Relaxed structures from a DFT study of the reaction SiH2Cl* → SiH2* + Cl* (decomposition of an adsorbed fragment; the group's Cl moves to a surface Ge atom that is three or more bonds from its site, and its Si atom bonds to a surface Ge atom that is two bonds from its site) at the two atoms of one dimer (Ge-SiH2Cl and Ge-Cl) on otherwise clean Ge(001)-2×1, strained by +1.5% in its plane

They can include metastable forms and reference structures, such as a clean host or a free molecule. Learned potentials proposed many of the starting structures, and made any amorphous part.

A slab (Cl2Ge112H34Si), relaxed in r2SCAN+rVV10 with the first 64 atoms held:
149
Lattice="16.241 0 0 0 16.241 0 0 0 25" pbc="T T F"
H 2.03 0.848 6
H 6.09 0.848 6
H 10.151 0.848 6
H 14.211 0.848 6
H 2.03 3.212 6
H 6.09 3.212 6
H 10.151 3.212 6
H 14.211 3.212 6
H 2.03 4.908 6
H 6.09 4.908 6
H 10.151 4.908 6
H 14.211 4.908 6
H 2.03 7.272 6
H 6.09 7.272 6
H 10.151 7.272 6
H 14.211 7.272 6
H 2.03 8.969 6
H 6.09 8.969 6
H 10.151 8.969 6
H 14.211 8.969 6
H 2.03 11.333 6
H 6.09 11.333 6
H 10.151 11.333 6
H 14.211 11.333 6
H 2.03 13.029 6
H 6.09 13.029 6
H 10.151 13.029 6
H 14.211 13.029 6
H 2.03 15.393 6
H 6.09 15.393 6
H 10.151 15.393 6
H 14.211 15.393 6
Ge 2.03 2.03 6.987
Ge 6.09 2.03 6.987
Ge 10.151 2.03 6.987
Ge 14.211 2.03 6.987
Ge 2.03 6.09 6.987
Ge 6.09 6.09 6.987
Ge 10.151 6.09 6.987
Ge 14.211 6.09 6.987
Ge 2.03 10.151 6.987
Ge 6.09 10.151 6.987
Ge 10.151 10.151 6.987
Ge 14.211 10.151 6.987
Ge 2.03 14.211 6.987
Ge 6.09 14.211 6.987
Ge 10.151 14.211 6.987
Ge 14.211 14.211 6.987
Ge 0 2.03 8.387
Ge 4.06 2.03 8.387
Ge 8.121 2.03 8.387
Ge 12.181 2.03 8.387
Ge 0 6.09 8.387
Ge 4.06 6.09 8.387
Ge 8.121 6.09 8.387
Ge 12.181 6.09 8.387
Ge 0 10.151 8.387
Ge 4.06 10.151 8.387
Ge 8.121 10.151 8.387
Ge 12.181 10.151 8.387
Ge 0 14.211 8.387
Ge 4.06 14.211 8.387
Ge 8.121 14.211 8.387
Ge 12.181 14.211 8.387
Ge 16.174 0.001 9.78
Ge 4.124 4.063 9.788
Ge 8.103 4.06 9.789
Ge 12.218 4.068 9.801
Ge 16.216 4.061 9.791
Ge 4.067 8.112 9.775
Ge 8.073 8.117 9.773
Ge 12.221 8.103 9.762
Ge 16.187 8.116 9.775
Ge 4.115 12.19 9.767
Ge 8.103 12.187 9.772
Ge 12.254 12.195 9.76
Ge 16.236 12.184 9.781
Ge 4.082 16.237 9.797
Ge 8.06 16.239 9.79
Ge 12.175 16.235 9.799
Ge 10.153 8.079 11.042
Ge 10.194 12.217 11.036
Ge 1.992 0.001 11.082
Ge 2.06 4.061 11.083
Ge 10.152 4.076 11.13
Ge 1.998 8.119 11.084
Ge 2.07 12.182 11.085
Ge 10.099 16.217 11.13
Ge 6.061 8.104 11.245
Ge 6.102 12.209 11.248
Ge 14.176 0.007 11.277
Ge 6.125 4.063 11.296
Ge 14.222 4.067 11.292
Ge 14.198 8.104 11.266
Ge 14.243 12.187 11.26
Ge 6.076 16.229 11.306
Ge 10.262 10.15 12.275
Ge 2.024 2.031 12.454
Ge 10.134 2.025 12.481
Ge 2.019 6.089 12.459
Ge 10.128 6.116 12.513
Ge 2.051 10.15 12.457
Ge 2.022 14.213 12.457
Ge 10.081 14.173 12.506
Ge 6.062 10.154 12.624
Ge 6.086 2.03 12.747
Ge 14.203 2.032 12.74
Ge 6.081 6.108 12.749
Ge 14.265 10.15 12.684
Ge 14.221 14.211 12.716
Ge 14.188 6.093 12.752
Ge 6.107 14.194 12.776
Ge 8.292 10.168 13.647
Ge 12.114 10.145 13.908
Ge 0.094 1.909 14.048
Ge 3.952 2.156 14.05
Ge 3.95 5.97 14.047
Ge 0.117 10.027 14.042
Ge 3.994 10.278 14.043
Ge 3.956 14.084 14.044
Ge 12.075 14.194 14.009
Ge 8.209 1.897 14.077
Ge 12.075 2.175 14.068
Ge 12.037 5.993 14.058
Ge 0.086 6.225 14.053
Ge 8.181 6.212 14.147
Ge 0.094 14.337 14.055
Ge 8.22 14.225 14.169
Ge 0.988 4.068 14.819
Ge 3.07 8.131 14.813
Ge 1 12.182 14.821
Ge 3.057 16.239 14.819
Ge 11.119 0.048 14.853
Ge 9.155 4.045 14.881
Ge 11.407 8.137 15.139
Ge 8.909 8.404 15.246
Ge 8.827 11.966 15.24
Ge 11.334 12.122 15.154
Ge 0.655 0.005 15.639
Ge 3.39 4.064 15.636
Ge 0.666 8.129 15.642
Ge 3.408 12.181 15.634
Ge 11.546 4.084 15.652
Ge 8.747 16.221 15.678
Si 8.277 10.17 16.84
H 6.787 10.145 16.916
Cl 12.133 8.208 17.204
Cl 12.112 12.126 17.199
H 8.831 10.179 18.22

A slab (Cl2Ge112H36Si), relaxed in r2SCAN+rVV10 with the first 64 atoms held:
151
Lattice="16.241 0 0 0 16.241 0 0 0 25" pbc="T T F"
H 2.03 0.848 6
H 6.09 0.848 6
H 10.151 0.848 6
H 14.211 0.848 6
H 2.03 3.212 6
H 6.09 3.212 6
H 10.151 3.212 6
H 14.211 3.212 6
H 2.03 4.908 6
H 6.09 4.908 6
H 10.151 4.908 6
H 14.211 4.908 6
H 2.03 7.272 6
H 6.09 7.272 6
H 10.151 7.272 6
H 14.211 7.272 6
H 2.03 8.969 6
H 6.09 8.969 6
H 10.151 8.969 6
H 14.211 8.969 6
H 2.03 11.333 6
H 6.09 11.333 6
H 10.151 11.333 6
H 14.211 11.333 6
H 2.03 13.029 6
H 6.09 13.029 6
H 10.151 13.029 6
H 14.211 13.029 6
H 2.03 15.393 6
H 6.09 15.393 6
H 10.151 15.393 6
H 14.211 15.393 6
Ge 2.03 2.03 6.987
Ge 6.09 2.03 6.987
Ge 10.151 2.03 6.987
Ge 14.211 2.03 6.987
Ge 2.03 6.09 6.987
Ge 6.09 6.09 6.987
Ge 10.151 6.09 6.987
Ge 14.211 6.09 6.987
Ge 2.03 10.151 6.987
Ge 6.09 10.151 6.987
Ge 10.151 10.151 6.987
Ge 14.211 10.151 6.987
Ge 2.03 14.211 6.987
Ge 6.09 14.211 6.987
Ge 10.151 14.211 6.987
Ge 14.211 14.211 6.987
Ge 0 2.03 8.387
Ge 4.06 2.03 8.387
Ge 8.12 2.03 8.387
Ge 12.181 2.03 8.387
Ge 0 6.09 8.387
Ge 4.06 6.09 8.387
Ge 8.12 6.09 8.387
Ge 12.181 6.09 8.387
Ge 0 10.151 8.387
Ge 4.06 10.151 8.387
Ge 8.12 10.151 8.387
Ge 12.181 10.151 8.387
Ge 0 14.211 8.387
Ge 4.06 14.211 8.387
Ge 8.12 14.211 8.387
Ge 12.181 14.211 8.387
Ge 16.174 0 9.783
Ge 4.119 4.062 9.789
Ge 8.1 4.06 9.789
Ge 12.213 4.067 9.799
Ge 16.213 4.059 9.786
Ge 4.076 8.113 9.773
Ge 8.071 8.116 9.774
Ge 12.221 8.102 9.762
Ge 16.201 8.116 9.776
Ge 4.11 12.191 9.768
Ge 8.1 12.189 9.77
Ge 12.25 12.196 9.757
Ge 16.234 12.187 9.776
Ge 4.079 16.236 9.799
Ge 8.059 16.238 9.79
Ge 12.176 16.235 9.8
Ge 10.153 8.077 11.041
Ge 10.191 12.221 11.033
Ge 1.989 0.002 11.091
Ge 2.049 4.061 11.081
Ge 10.15 4.083 11.13
Ge 2.013 8.12 11.087
Ge 2.06 12.182 11.083
Ge 10.099 16.217 11.129
Ge 6.1 12.206 11.248
Ge 14.176 0.003 11.284
Ge 6.122 4.064 11.295
Ge 14.219 4.061 11.285
Ge 6.064 8.107 11.254
Ge 14.207 8.103 11.26
Ge 14.241 12.192 11.25
Ge 6.076 16.227 11.308
Ge 10.259 10.151 12.261
Ge 2.054 6.082 12.44
Ge 2.088 10.158 12.439
Ge 2.027 2.036 12.461
Ge 10.132 2.029 12.474
Ge 10.125 6.119 12.52
Ge 2.027 14.21 12.463
Ge 10.084 14.176 12.507
Ge 6.06 10.162 12.636
Ge 6.086 2.029 12.745
Ge 14.199 2.032 12.744
Ge 14.171 6.09 12.741
Ge 14.244 10.154 12.668
Ge 14.211 14.204 12.725
Ge 6.071 6.102 12.752
Ge 6.113 14.189 12.776
Ge 8.3 10.169 13.643
Ge 12.094 10.167 13.897
Ge 3.93 5.966 14.03
Ge 0.096 6.118 13.996
Ge 0.125 10.131 13.984
Ge 3.974 10.269 14.029
Ge 12.066 14.157 14.025
Ge 0.093 1.895 14.055
Ge 8.21 1.9 14.072
Ge 3.957 2.156 14.057
Ge 12.067 2.168 14.066
Ge 12.033 5.996 14.073
Ge 8.17 6.216 14.149
Ge 3.964 14.078 14.053
Ge 0.094 14.347 14.06
Ge 8.227 14.21 14.171
Ge 11.121 0.031 14.841
Ge 1.049 4.016 14.848
Ge 1.063 12.232 14.84
Ge 3.063 16.235 14.823
Ge 9.148 4.05 14.88
Ge 3.369 8.12 15.121
Ge 11.402 8.156 15.129
Ge 0.852 8.124 15.228
Ge 8.899 8.403 15.247
Ge 8.861 11.958 15.241
Ge 11.36 12.104 15.213
Ge 0.661 0.002 15.643
Ge 3.453 12.167 15.644
Ge 3.438 4.071 15.651
Ge 11.541 4.076 15.657
Ge 8.752 16.219 15.663
H 11.935 12.072 16.638
H 0.335 8.136 16.675
Si 8.236 10.171 16.825
H 6.747 10.152 16.869
Cl 4.071 8.103 17.204
Cl 12.146 8.318 17.192
H 8.769 10.172 18.215

A slab (Cl2Ge112H34Si), relaxed in r2SCAN+rVV10 with the first 64 atoms held:
149
Lattice="16.241 0 0 0 16.241 0 0 0 25" pbc="T T F"
H 2.03 0.848 6
H 6.09 0.848 6
H 10.151 0.848 6
H 14.211 0.848 6
H 2.03 3.212 6
H 6.09 3.212 6
H 10.151 3.212 6
H 14.211 3.212 6
H 2.03 4.908 6
H 6.09 4.908 6
H 10.151 4.908 6
H 14.211 4.908 6
H 2.03 7.272 6
H 6.09 7.272 6
H 10.151 7.272 6
H 14.211 7.272 6
H 2.03 8.969 6
H 6.09 8.969 6
H 10.151 8.969 6
H 14.211 8.969 6
H 2.03 11.333 6
H 6.09 11.333 6
H 10.151 11.333 6
H 14.211 11.333 6
H 2.03 13.029 6
H 6.09 13.029 6
H 10.151 13.029 6
H 14.211 13.029 6
H 2.03 15.393 6
H 6.09 15.393 6
H 10.151 15.393 6
H 14.211 15.393 6
Ge 2.03 2.03 6.987
Ge 6.09 2.03 6.987
Ge 10.151 2.03 6.987
Ge 14.211 2.03 6.987
Ge 2.03 6.09 6.987
Ge 6.09 6.09 6.987
Ge 10.151 6.09 6.987
Ge 14.211 6.09 6.987
Ge 2.03 10.151 6.987
Ge 6.09 10.151 6.987
Ge 10.151 10.151 6.987
Ge 14.211 10.151 6.987
Ge 2.03 14.211 6.987
Ge 6.09 14.211 6.987
Ge 10.151 14.211 6.987
Ge 14.211 14.211 6.987
Ge 0 2.03 8.387
Ge 4.06 2.03 8.387
Ge 8.12 2.03 8.387
Ge 12.181 2.03 8.387
Ge 0 6.09 8.387
Ge 4.06 6.09 8.387
Ge 8.12 6.09 8.387
Ge 12.181 6.09 8.387
Ge 0 10.151 8.387
Ge 4.06 10.151 8.387
Ge 8.12 10.151 8.387
Ge 12.181 10.151 8.387
Ge 0 14.211 8.387
Ge 4.06 14.211 8.387
Ge 8.12 14.211 8.387
Ge 12.181 14.211 8.387
Ge 16.174 0 9.781
Ge 4.119 4.064 9.79
Ge 8.101 4.06 9.787
Ge 12.213 4.067 9.798
Ge 16.214 4.059 9.787
Ge 4.075 8.112 9.772
Ge 8.072 8.117 9.775
Ge 12.22 8.103 9.762
Ge 16.201 8.116 9.777
Ge 4.11 12.19 9.769
Ge 8.101 12.189 9.77
Ge 12.25 12.197 9.758
Ge 16.235 12.186 9.777
Ge 4.082 16.237 9.798
Ge 8.062 16.237 9.792
Ge 12.174 16.234 9.802
Ge 10.155 8.074 11.043
Ge 10.192 12.224 11.036
Ge 1.991 0.002 11.086
Ge 2.049 4.063 11.086
Ge 10.149 4.079 11.128
Ge 2.012 8.119 11.089
Ge 2.059 12.18 11.088
Ge 10.101 16.214 11.139
Ge 6.102 12.208 11.246
Ge 14.176 0.006 11.281
Ge 6.125 4.062 11.292
Ge 14.219 4.059 11.283
Ge 6.062 8.104 11.251
Ge 14.205 8.103 11.258
Ge 14.241 12.195 11.251
Ge 6.078 16.228 11.308
Ge 10.254 10.156 12.263
Ge 2.029 2.032 12.459
Ge 10.137 2.031 12.478
Ge 2.065 6.09 12.453
Ge 10.128 6.114 12.517
Ge 2.098 10.149 12.451
Ge 2.029 14.212 12.459
Ge 10.074 14.164 12.526
Ge 6.06 10.161 12.626
Ge 6.092 2.029 12.745
Ge 14.2 2.032 12.742
Ge 6.079 6.098 12.749
Ge 14.165 6.089 12.737
Ge 14.238 10.154 12.664
Ge 14.219 14.208 12.722
Ge 6.112 14.191 12.776
Ge 8.291 10.162 13.64
Ge 12.1 10.178 13.906
Ge 3.948 5.964 14.037
Ge 0.081 6.126 14.002
Ge 0.11 10.119 13.988
Ge 3.99 10.275 14.033
Ge 3.964 14.08 14.048
Ge 12.083 14.159 14.034
Ge 0.093 1.895 14.051
Ge 8.215 1.896 14.075
Ge 3.961 2.156 14.053
Ge 12.071 2.172 14.066
Ge 12.031 5.993 14.072
Ge 8.178 6.211 14.144
Ge 0.097 14.35 14.055
Ge 8.214 14.212 14.186
Ge 11.132 0.032 14.839
Ge 1.042 4.02 14.83
Ge 1.056 12.225 14.826
Ge 3.066 16.237 14.82
Ge 9.152 4.046 14.883
Ge 3.395 8.123 15.12
Ge 11.402 8.157 15.123
Ge 8.898 8.399 15.244
Ge 8.842 11.952 15.242
Ge 11.364 12.113 15.244
Ge 0.85 8.124 15.257
Ge 0.664 0.003 15.641
Ge 3.432 4.067 15.646
Ge 3.448 12.171 15.639
Ge 11.545 4.077 15.661
Ge 8.763 16.22 15.669
H 6.727 10.131 16.846
Si 8.216 10.161 16.82
Cl 4.104 8.113 17.199
Cl 12.138 8.307 17.189
H 8.734 10.16 18.215
